Computed values

r2SCAN ΔSCF on r2SCAN+rVV10 geometries gives a Br atom (bonded to 4 Cu of the surface) of reacted HBr (split into Br (on Cu) and H (on Cu)) on Cu(100) (clean surface) (surface coverage 0.99 nm⁻²) (remark: other products may be lower) a BE(Br 3d5/2) relative to the Fermi edge with single-line experimental calibration of 69.16 eV. HSE06 ΔSCF on r2SCAN+rVV10 geometries predicts that a Br atom (bonded to Ta of the surface; accepting an H bond from O) of reacted HBr (split into Br (on Ta) and H (on O)) on amorphous Ta2O5 with 4.7 OH per nm² (coverage 0.79 per nm²) (remark: its lab check passed, but had no case like this; one small patch, and a learned potential made the glass; the surface is metastable, as it has a lower form; other products may be lower) has a Br 3d5/2 core ionization energy (relative to the vacuum level of the surface with no adsorbate, calibrated using one experimental peak) of 73.18 eV. r2SCAN ΔSCF on r2SCAN+rVV10 geometries predicts that a Br atom (in Br3Sn; bonded to Sn) of the adsorbed product of the step O-H* + SnBr4 → O-SnBr3* + HBr on (0001) face of wurtzite-structure ZnO after hydroxylation, carrying 5.6 OH bridges per nm² (surface coverage 0.92 nm⁻²) (remark: its lab check passed, but had no case like this; the slab has an unscreened polarization field; the slab's own field lowers the top's lines by roughly 0.2 eV against the substrate's; the product may have lower forms; less sure, as electrons probably drifted into a level that the hole pulls down) has a Br 3d5/2 core ionization energy (relative to the vacuum level of the surface with no adsorbate, calibrated using one experimental peak) of 72.74 eV. HSE06 ΔSCF on r2SCAN+rVV10 geometries gives a Br atom (bonded to Ti; one of 4 alike) of intact adsorbed TiBr4 on OH- and H-passivated Si(100)-2×1 (one of each per dimer, OH lining one side of the row and H the other) (surface coverage 0.85 nm⁻²) (remark: its lab check passed, but had no case like this; the surface is metastable, as it has a lower form; less sure, as electrons probably drifted into a level that the hole pulls down) a Br 3d5/2 core ionization energy (relative to the vacuum level of the surface with no adsorbate, calibrated using one experimental peak) of 73.88 eV.